First-principles data

Q: What does ωB97M-V/C-PCM//B3LYP-D4 give for Si(OH)3–CH3 + HF2⁻(aq) (Si–C cleavage, low-k SiCOH cluster model) (associative pathway, 3 additional explicit waters, etchant concentration 1 mol/L) (remark: this method missed its lab check)?
A: The ΔG of the reactant complex vs. separated reactants (25 °C) is 8.5 kJ mol⁻¹, the free energy of the Si–F bond-forming transition state TS1 relative to the isolated reactants at 25 °C is 65.6 kJ mol⁻¹, the G(adduct intermediate) − G(separated reactants) at 25 °C is 43.6 kJ mol⁻¹, the Gibbs free energy of TS2 (Si–C bond cleavage with H transfer) relative to the separated reactants at 25 °C is 158.1 kJ mol⁻¹ and the relative Gibbs energy of the post-reaction complex (25 °C, separated reactants as zero) is -96.6 kJ mol⁻¹.

Task: estimate the r²SCAN-D4/SMD//B3LYP-D4 result for H2F3⁻-induced splitting of Si(OSiH3)F2-OSiH3 (SiO2 model cluster) at its Si–O bond under aqueous conditions (associative pathway, 3 additional explicit waters, etchant concentration 1 mol/L) (remark: this method missed its lab check).
Answer: ΔG of the reactant complex vs. separated reactants (25 °C) 16.0 kJ mol⁻¹, ΔG‡(TS1) vs. separated reactants (Si–F formation + H transfer, 25 °C) 25.3 kJ mol⁻¹, Gibbs energy change from the separated reactants to the first intermediate (adduct) at 25 °C -2.0 kJ mol⁻¹, Gibbs free energy change from the free reactants to the second transition state (formation of the Si–F bond and 2 hydrogen transfers) at 25 °C 19.1 kJ mol⁻¹, ΔG(IM2) relative to isolated reactants (adduct, T = 25 °C) -10.6 kJ mol⁻¹ and G(INT3, adduct) − G(separated reactants) at 25 °C -9.6 kJ mol⁻¹

Task: estimate the PBE0-D3(BJ)/SMD//B3LYP-D4 result for Ge–Si bond oxidation in Ge(SiH3)(OH)2-SiH3 (SiGe cluster model) by aqueous H2SO5 (multi-step oxidation pathway, 3 extra explicit waters, 1 mol L⁻¹ pre-associated etchant) (remark: this method missed its lab check).
Answer: ΔG of the reactant complex vs. separated reactants (25 °C) -0.6 kJ mol⁻¹, ΔG‡(TS1) vs. separated reactants (Ge–O formation + H transfer, 25 °C) 40.1 kJ mol⁻¹, G(adduct intermediate) − G(separated reactants) at 25 °C 12.6 kJ mol⁻¹, ΔG‡ of TS2 measured from the separated reactants at 25 °C (Si–O formation with Ge–Si and O–O scission and H transfer) 78.5 kJ mol⁻¹ and relative Gibbs energy of the post-reaction complex (25 °C, separated reactants as zero) -444.9 kJ mol⁻¹

Task: estimate the ωB97M-V/C-PCM//B3LYP-D4 result for the aqueous cleavage of the Si-H bond of Si(GeH3)F2-H (a cluster model of SiGe) by HF (3 further explicit waters, etchant at 1 mol/L, associative path) (remark: this method missed its lab check).
Answer: ΔG of the reactant complex vs. separated reactants (25 °C) 28.3 kJ mol⁻¹, G(adduct intermediate) − G(separated reactants) at 25 °C 27.7 kJ mol⁻¹, Gibbs energy change from the separated reactants to transition state 2 (Si–H bond scission accompanied by hydrogen transfer) at 25 °C 60.6 kJ mol⁻¹ and relative Gibbs energy of the post-reaction complex (25 °C, separated reactants as zero) -66.5 kJ mol⁻¹

Q: What does LC-ωPBE-D3(BJ)/SMD//B3LYP-D4 give for aqueous-phase silicon–oxygen bond scission by HF in silicon oxynitride modeled as the Si(NH2)3-OSiH3 cluster (associative pathway, 3 additional explicit waters, etchant concentration 1 mol/L) (remark: this method missed its lab check)?
A: The ΔG of the reactant complex vs. separated reactants (25 °C) is 0.5 kJ mol⁻¹, the ΔG‡(TS1) vs. separated reactants (Si–O formation + H transfer, 25 °C) is 27.7 kJ mol⁻¹, the Gibbs energy change from the separated reactants to the first intermediate (adduct) at 25 °C is -12.6 kJ mol⁻¹, the ΔG(separated reactants → TS2) at 25 °C with 2 H transfers in TS2 is -12.9 kJ mol⁻¹, the ΔG(IM2) relative to isolated reactants (adduct, T = 25 °C) is -65.0 kJ mol⁻¹ and the Gibbs free energy of TS3 (Si-F bond formation) relative to the separated reactants at 25 °C is -16.3 kJ mol⁻¹.

Q: What does r²SCAN-D4/SMD//B3LYP-D4 give for the aqueous-phase hydrolysis of the Si-Ge linkage by water in the Si(GeH3)F2-GeH3 cluster representing SiGe (associative reaction in pure water with 3 more waters included explicitly) (remark: this method missed its lab check)?
A: The ΔG of the reactant complex vs. separated reactants (25 °C) is 20.3 kJ mol⁻¹, the free energy of activation from the separated reactants to the first transition state at 25 °C (Si–O bond formation with 2 hydrogen transfers) is 40.0 kJ mol⁻¹, the Gibbs energy change from the separated reactants to the first intermediate (adduct) at 25 °C is 22.6 kJ mol⁻¹, the Gibbs free energy of TS2 (Si–Ge bond cleavage) relative to the separated reactants at 25 °C is 56.5 kJ mol⁻¹, the ΔG(IM2) relative to isolated reactants (bond cleaved, new group on central atom, T = 25 °C) is 33.2 kJ mol⁻¹ and the relative Gibbs energy of the post-reaction complex (25 °C, separated reactants as zero) is -87.5 kJ mol⁻¹.

Q: What does ωB97M-V/SMD//B3LYP-D4 give for the aqueous cleavage of the Si-O bond of SiF3-OB(OH)2 (a cluster model of borosilicate glass) by OH⁻ (3 further explicit waters, etchant at 1 mol/L, associative path) (remark: this method missed its lab check)?
A: The ΔG of the reactant complex vs. separated reactants (25 °C) is -20.1 kJ mol⁻¹, the ΔG‡(TS1) vs. separated reactants (Si–O formation + H transfer, 25 °C) is -4.4 kJ mol⁻¹, the Gibbs energy change from the separated reactants to the first intermediate (adduct) at 25 °C is -87.4 kJ mol⁻¹, the Gibbs energy of the Si–O bond-forming transition state (TS2) at 25 °C measured from the reactants at infinite separation is -52.4 kJ mol⁻¹, the ΔG(IM2) relative to isolated reactants (adduct, T = 25 °C) is -64.4 kJ mol⁻¹ and the G(TS3) − G(separated reactants) at 25 °C for Si–O bond breaking with 3 H transfers is -23.3 kJ mol⁻¹.

Q: What does ωB97M-V/C-PCM//B3LYP-D4 give for aqueous Hf-O scission with Cl⁻ as the etching species (Hf(OH)3-OHf(OH)3 cluster for HfO2) (plus 3 explicit H2O, etchant conc. 1 M, route beginning with attachment of the incoming group to the metal) (remark: this method missed its lab check; includes the metal's uptake of water; the metal may hold too few waters; forms with a further bridge, which can be much lower, were left out)?
A: The ΔG of the reactant complex vs. separated reactants (25 °C) is -129.2 kJ mol⁻¹, the free energy of the Hf–Cl bond-forming transition state TS1 relative to the isolated reactants at 25 °C is -108.2 kJ mol⁻¹, the ΔG(INT) relative to isolated reactants (bond unbroken, new metal-bound group other than H₂O, T = 25 °C) is -156.2 kJ mol⁻¹, the Gibbs free energy of TS2 (Hf–O bond cleavage) relative to the separated reactants at 25 °C is -84.0 kJ mol⁻¹ and the relative Gibbs energy of the post-reaction complex (25 °C, separated reactants as zero) is -98.1 kJ mol⁻¹.

Q: What does ωB97M-V/SMD//B3LYP-D4 give for Si–N bond cleavage by F⁻ in the silicon nitride cluster model Si(OH)3-NHSiH3 in aqueous solution (associative pathway, 3 additional explicit waters, etchant concentration 1 mol/L) (remark: this method missed its lab check)?
A: The ΔG of the reactant complex vs. separated reactants (25 °C) is 13.2 kJ mol⁻¹, the free energy of the Si–F bond-forming transition state TS1 relative to the isolated reactants at 25 °C is 38.5 kJ mol⁻¹, the Gibbs energy change from the separated reactants to the first intermediate (adduct) at 25 °C is 27.8 kJ mol⁻¹, the Gibbs free energy of the second transition state (H transfer) relative to the separated reactants at 25 °C is 64.8 kJ mol⁻¹, the ΔG(IM2) relative to isolated reactants (adduct, T = 25 °C) is 60.4 kJ mol⁻¹ and the G(INT3, adduct) − G(separated reactants) at 25 °C is 39.7 kJ mol⁻¹.

Q: What does r²SCAN-D4/SMD//B3LYP-D4 give for the aqueous cleavage of the Si-Si bond of Si(OH)-Si across the dimer of a nine-atom cage cut from Si(100) and capped with H (a cluster model of silicon) by water (extra explicit H2O: 3, medium: pure water, mechanism: direct with no adduct) (remark: this method missed its lab check)?
A: The ΔG of the reactant complex vs. separated reactants (25 °C) is 6.6 kJ mol⁻¹, the free energy of the first transition state (Si–O bond formation, Si–Si bond breaking and hydrogen transfer) with respect to the isolated reactants at 25 °C is 66.6 kJ mol⁻¹, the relative Gibbs energy ΔG of the intermediate (bond cleaved, incoming group bound to the central atom, 25 °C, separated reactants as zero) is 50.0 kJ mol⁻¹, the ΔG(separated reactants → TS2) at 25 °C with 2 H transfers in TS2 is 45.0 kJ mol⁻¹ and the relative Gibbs energy of the post-reaction complex (25 °C, separated reactants as zero) is -73.9 kJ mol⁻¹.

Task: estimate the LC-ωPBE-D3(BJ)/SMD//B3LYP-D4 result for the aqueous cleavage of the Si-Si bond of SiH(OSiH3)2-SiH3 (a cluster model of silicon's native oxide) by water (associative reaction in pure water with 3 more waters included explicitly) (remark: this method missed its lab check).
Answer: ΔG of the reactant complex vs. separated reactants (25 °C) 27.8 kJ mol⁻¹, free energy of activation from the separated reactants to the first transition state at 25 °C (Si–O bond formation with 2 hydrogen transfers) 80.2 kJ mol⁻¹, Gibbs energy change from the separated reactants to the first intermediate (adduct) at 25 °C 74.8 kJ mol⁻¹, G_rel of the second TS (Si–Si bond rupture, 25 °C, zero at the isolated reactants) 112.3 kJ mol⁻¹, ΔG(IM2) relative to isolated reactants (bond cleaved, new group on central atom, T = 25 °C) 80.3 kJ mol⁻¹ and relative Gibbs energy of the post-reaction complex (25 °C, separated reactants as zero) -96.4 kJ mol⁻¹

Task: estimate the ωB97M-V/SMD//B3LYP-D4 result for Si-N scission by HF (aqueous, H-rich nitride or polysilazane cluster model SiH2(NH2)-NHSiH3) (associative pathway, 3 additional explicit waters, etchant concentration 1 mol/L) (remark: this method missed its lab check).
Answer: ΔG of the reactant complex vs. separated reactants (25 °C) 10.9 kJ mol⁻¹, free energy of the Si–F bond-forming transition state TS1 relative to the isolated reactants at 25 °C 16.2 kJ mol⁻¹, Gibbs energy change from the separated reactants to the first intermediate (adduct) at 25 °C -43.5 kJ mol⁻¹, Gibbs free energy change from the free reactants to the second transition state (formation of the Si–O bond and 2 hydrogen transfers) at 25 °C 21.6 kJ mol⁻¹, ΔG(IM2) relative to isolated reactants (adduct, T = 25 °C) -46.0 kJ mol⁻¹ and relative Gibbs energy of the post-reaction complex (25 °C, separated reactants as zero) -71.0 kJ mol⁻¹